Task: estimate the r2SCAN+rVV10 result for an O atom (bonded to C) of intact adsorbed CO2 on pristine Si0.5Ge0.5(100) with buckled dimers in a p(2×2) arrangement (coverage 0.82 × 10¹⁴ cm⁻²) (remark: one random arrangement of the alloy).
Answer: bonded O–C distance 1.18 Å and vertical offset Δz from the highest non-H atom of the pre-adsorption surface 2.5 Å

Task: estimate the r2SCAN+rVV10 result for an O atom (in C2H3O2; bonded to C, and to 2 Y of the surface) of reacted acetic acid (split into C2H3O2 (on Y) and H (on O)) on bixbyite (Ia-3) Y2O3 with a hydroxylated (111) face carrying bridging OH at an areal density of 3.1 nm⁻² (coverage 0.52 × 10¹⁴ cm⁻²) (remark: other products may be lower).
Answer: bonded O–C distance 1.27 Å, shortest adsorbate–surface O–Y distance 2.62 Å, distance from O to the farthest surface Y atom bonded to it 2.64 Å and vertical offset Δz from the highest non-H atom of the pre-adsorption surface 0.1 Å

Task: estimate the r2SCAN+rVV10 result for an O atom (bonded to C, and to 2 Hf of the surface) of intact adsorbed Cr(CO)6 on hydroxylated monoclinic HfO2(-111), with 2.3 terminal OH and 2.3 bridging OH per nm² (coverage 0.76 per nm²) (remark: a bond of the surface opens).
Answer: bonded O–C distance 1.32 Å, shortest adsorbate–surface O–Hf distance 2.11 Å, distance from O to the farthest surface Hf atom bonded to it 2.29 Å and vertical offset Δz from the highest non-H atom of the pre-adsorption surface -0.7 Å

Task: estimate the r2SCAN+rVV10 result for an O atom (bonded to C, and to Zn of the surface) of intact adsorbed acetic acid on bare zinc-blende ZnS(110) (coverage 0.82 per nm²).
Answer: bonded O–C distance 1.23 Å, distance from adsorbate O to the bonded surface Zn atom 2.04 Å and vertical offset Δz from the highest non-H atom of the pre-adsorption surface 1.2 Å

Q: What does r2SCAN+rVV10 give for an O atom (in C5H7O2; bonded to C, and to Ti of the surface; one of 2 alike) of reacted acetylacetone (enol) (split into C5H7O2 (on Ti) and H (on O)) on clean (110) face of TiO2 in the rutile structure (coverage 0.87 × 10¹⁴ cm⁻²) (remark: other products may be lower)?
A: The bonded O–C distance is 1.28 Å, the distance from adsorbate O to the bonded surface Ti atom is 1.98 Å and the vertical offset Δz from the highest non-H atom of the pre-adsorption surface is 0.7 Å.

Task: estimate the r2SCAN+rVV10 result for an O atom (in C4H10AlO; bonded to C and Al, and to Al of the surface) of the adsorbed product of the step O-H* + AlMe2(OiPr) → O-AlMe(OiPr)* + CH4 on chlorinated alpha-Al2O3 (0001) with 5.1 terminal Cl per nm² plus 5.1 bridging OH per nm² (coverage 0.73 × 10¹⁴ cm⁻²) (remark: the product may have lower forms).
Answer: bonded O–C distance 1.47 Å, bonded O–Al distance 1.85 Å, distance from adsorbate O to the bonded surface Al atom 1.85 Å and vertical offset Δz from the highest non-H atom of the pre-adsorption surface -0.6 Å

Task: estimate the r2SCAN+rVV10 result for an O atom (bonded to C and Ti) of intact adsorbed Ti(OMe)4 on bare Rh(111) surface (coverage 1.01 × 10¹⁴ cm⁻²).
Answer: bonded O–C distance 1.41 Å, bonded O–Ti distance 1.81 Å and vertical offset Δz from the highest non-H atom of the pre-adsorption surface 3.5 Å

Q: What does r2SCAN+rVV10 give for an O atom (bonded to C and Ti, and to Ir of the surface; one of 3 alike) of intact adsorbed Ti(OiPr)4 on bare Ir(111) surface (coverage 0.63 × 10¹⁴ cm⁻²)?
A: The bonded O–C distance is 1.44 Å, the bonded O–Ti distance is 1.87 Å, the distance from adsorbate O to the bonded surface Ir atom is 2.18 Å and the vertical offset Δz from the highest non-H atom of the pre-adsorption surface is 2.3 Å.

Q: What does r2SCAN+rVV10 give for an O atom (in C2H7O3Sn; bonded to C and Sn, and to In of the surface) of the adsorbed product of the step O-Sn(OMe)3* + H2O → O-Sn(OH)(OMe)2* + MeOH (earlier: Sn(OMe)4 monomer binds at O-H and loses OMe as MeOH) on amorphous InGaZnO4 with 6.9 OH per nm² (coverage 0.86 per nm²) (remark: one small patch, and a learned potential made the glass; the surface is metastable, as it has a lower form; the product may have lower forms)?
A: The bonded O–C distance is 1.43 Å, the bonded O–Sn distance is 2.07 Å, the distance from adsorbate O to the bonded surface In atom is 2.24 Å and the vertical offset Δz from the highest non-H atom of the pre-adsorption surface is 0.3 Å.

Task: estimate the r2SCAN+rVV10 result for an O atom (in C5O5W; bonded to C, and to 3 Ta of the surface; one of 3 alike) of reacted W(CO)6 (split into C5O5W (on Ta) and CO (on Ta)) on bare Ta(110) surface (coverage 0.81 × 10¹⁴ cm⁻²) (remark: other products may be lower).
Answer: bonded O–C distance 1.40 Å, shortest adsorbate–surface O–Ta distance 2.21 Å, distance from O to the farthest surface Ta atom bonded to it 2.29 Å and vertical offset Δz from the highest non-H atom of the pre-adsorption surface 1.5 Å

Q: What does r2SCAN+rVV10 give for an O atom (in CO; bonded to C) of the adsorbed product of the step CoCp(CO)2 → Co(C5H5)(CO)* + CO* on bare Ni(111) surface (coverage 1.20 × 10¹⁴ cm⁻²) (remark: the product may have lower forms)?
A: The bonded O–C distance is 1.18 Å and the vertical offset Δz from the highest non-H atom of the pre-adsorption surface is 2.6 Å.